{"formula": "YLu2C", "sg": "P-3m1", "xc": "r2SCAN+D4", "mean atomic volume [Å³ per atom]": 23}